Simulation summary

## TeS$_{2}$ (tellurium disulfide) in No. 194
r2SCAN-L results
remark: doubtful: it includes the strain energy of another functional's geometry
relative energy E$_{rel}$ (reference: P212121 structure): 199.9 meV atom⁻¹